Formula  Space group  Method  Remark  Result
Tm6TeO12  R-3  HSE  4f levels left out  computed min. direct gap 4.89 eV; computed energy gap including spin-orbit interaction 4.73 eV; computed minimum direct band gap with spin-orbit coupling 4.87 eV
UIn3Sc2Te6  C2/m  r2SCAN+rVV10  -  DOS(E_F) 0.037 per eV per atom
Mg3NiAg2In3  P-62m  r²SCAN  -  volume 19 Å^3/atom
Rh5Nb4As5  I-4  r²SCAN  -  Pugh's ratio B/G 2.98; longitudinal wave velocity 5.37 km s⁻¹; transverse speed of sound 2.59 km s⁻¹; average speed of sound 2.91 km s⁻¹; T_D 328 K; minimum lattice thermal conductivity κ_min 0.84 W/mK
Al2CuSe4  P-42m  r²SCAN  -  interband ε_2 at 0.5 eV 7.0; interband ε_2 at 0.75 eV 3.4; interband ε_2 at 1 eV 1.6; interband ε_2 at 1.25 eV 0.97; interband ε_2 at 1.5 eV 1.9; interband ε_2 at 2 eV 1.4
C18H24CuN2O16S2  P-1  r2SCAN+rVV10  -  volume 9 Å^3/atom
CaAu2Bi  Fm-3m  r²SCAN  metallic, and in good metals electrons carry most of the heat  Pugh's ratio B/G 6.87; longitudinal wave velocity 2.72 km s⁻¹; transverse speed of sound 0.95 km s⁻¹; average speed of sound 1.08 km s⁻¹; T_D 113 K; minimum lattice thermal conductivity κ_min 0.32 W/mK
IrLuK2O6  Fm-3m  r²SCAN  -  CIELAB lightness L* 69; a* coordinate in CIELAB color space 2; b* -7; chroma C* 7
Bi2InZr2  P4/mbm  r2SCAN+rVV10  -  interband ε_2 at 3 eV 20; interband ε_2 at 5 eV 10
Y3Pd2Ga4  C2/m  r²SCAN  -  electron occupation of the 4p subshell per gallium atom 2.3; occupied Ga 4p band center relative to the Fermi level -2.64 eV
Ti6CN3  P21/m  r²SCAN  -  real relative permittivity (n² − k²) at 633 nm 1.5; absorptive part ε_2 of the complex permittivity for 633 nm light 20
SrRaBr4  R-3m  r2SCAN+rVV10  -  nearest-neighbour bond length d(Sr–Br) 3.14 Å; nearest-neighbour bond length d(Ra–Br) 3.35 Å
Al2Ti4CO  P-3m1  r²SCAN  -  reflectance at 450 nm 46 %; reflectance at 550 nm 52 %; reflectance at 633 nm 50 %; reflectance at 650 nm 51 %
CuSn  Pnma  r²SCAN  -  reflectance at 450 nm 72 %; reflectance at 550 nm 76 %; reflectance at 633 nm 73 %; reflectance at 650 nm 72 %
AlNiFeZr  F-43m  r²SCAN  -  free-carrier plasma frequency 3.32 eV; Fermi-surface rms average of v_F 3.38 ×10⁵ m/s; ρλ 16.1 ×10⁻¹⁶ Ω m²
GaCa2GeN  P21/m  r²SCAN  -  average Bader volume of Ca 14.0 Å3; average Bader volume of Ga 18.7 Å3; average Bader volume of Ge 35.2 Å3; average Bader volume of N 19.0 Å3
Ni2Pt3Ag  P-3m1  r²SCAN  -  interband ε_2 at 0.5 eV 70; interband ε_2 at 0.75 eV 48; interband ε_2 at 1 eV 36; interband ε_2 at 1.25 eV 32; interband ε_2 at 1.5 eV 28; interband ε_2 at 2 eV 17
ReTlKCl6  P-31c  r2SCAN+rVV10  -  electron effective mass 11.00 mₑ
Rh3Ca4C5  C2/m  r²SCAN  -  free-carrier plasma frequency 2.15 eV; Fermi-surface rms average of v_F 3.34 ×10⁵ m/s; ρλ 39.5 ×10⁻¹⁶ Ω m²; ω_p,min 0.40 eV; largest principal plasma frequency 3.38 eV; figure of merit ρλ along the optimal transport axis 17.4 ×10⁻¹⁶ Ω m²
Hf2Rh6B  Fm-3m  r²SCAN  -  electric field gradient V_zz at Hf 0.00 ×10²¹ V/m²; electric field gradient V_zz at Rh -2.80 ×10²¹ V/m²; η_Q(Rh) 0.00; electric field gradient V_zz at B 0.00 ×10²¹ V/m²
Cu3Pd2Sc  C2/c  r²SCAN  -  electric field gradient V_zz at Sc -1.30 ×10²¹ V/m²; η_Q(Sc) 0.86; magnitude of the Sc quadrupole coupling constant 6.89 MHz; frequency of the uppermost Sc NQR line 1.36 MHz; electric field gradient V_zz at Pd 8.50 ×10²¹ V/m²; η_Q(Pd) 0.81
Cs2TeF6  P-3m1  r2SCAN + SOC  -  magnitude of the valence-band spin splitting 0.00 meV; valence-band linear Rashba/Dresselhaus spin-splitting coefficient 0.00 eV Å; CB spin splitting 0.00 meV; coefficient α of the linear-in-k spin splitting in the conduction band 0.00 eV Å
Ta3Pr2O8Se2  Pnnm  r²SCAN  -  valence-band separation E_v1 − E_v2 0.00 eV
Zn2Rh4ZrHf  P4/mmm  r²SCAN  -  second-order elastic constant C11 306 GPa; second-order elastic constant C12 123 GPa; second-order elastic constant C13 157 GPa; second-order elastic constant C33 272 GPa; second-order elastic constant C44 92.1 GPa; second-order elastic constant C66 59.7 GPa
GaZnIr2  P4/mmm  r²SCAN  -  formation energy from the elements -0.4 eV/atom
MoSn2O6  P42/mnm  r2SCAN+U  -  magnetic moment per atom 0.0 μB per atom
ZnLiNa2Cl5  Cmc21  r²SCAN  -  distance to the convex hull 51 meV atom⁻¹; cohesive energy per atom 3.12 eV/atom; mass density 2.52 g cm⁻³
Li3FeF6  Pna21  r2SCAN+U  -  μ_0M 0.58 T
NpIn3F7  Cm  r²SCAN  -  μ_0M 0.15 T
V2AlSr3O9  P-3m1  r2SCAN+U  -  Sr-4d N(E_F) per eV per Sr atom 0.020; Al-3p N(E_F) per eV per Al atom 0.006; V-3d N(E_F) per eV per V atom 1.09; O-2p N(E_F) per eV per O atom 0.078
GaLiGe  P63mc  HSE  -  computed min. direct gap 0.10 eV; computed energy gap including spin-orbit interaction 0.00 eV
Ag3YCa2  P4/mmm  r²SCAN  -  electric field gradient V_zz at Ca -0.55 ×10²¹ V/m²; η_Q(Ca) 0.00; magnitude of the Ca quadrupole coupling constant 0.542 MHz; frequency of the uppermost Ca NQR line 0.116 MHz; electric field gradient V_zz at Y 1.61 ×10²¹ V/m²; η_Q(Y) 0.00